{"compound": "ZnGaN2", "space_group": "P-4m2", "method": "rVV10", "remark": "doubtful: the cell and its end members may not have kept one structure", "energy of mixing ΔE_mix (reference states: ZnN and GaN, both in space group F-43m) [meV atom⁻¹]": 8.250}
{"compound": "Ga3 N4 Zn1", "space_group": "P-43m, cubic", "method": "RPA@r2SCAN", "energy of mixing ΔE_mix (reference states: ZnN and GaN, both in space group F-43m) [meV atom⁻¹]": 39.51}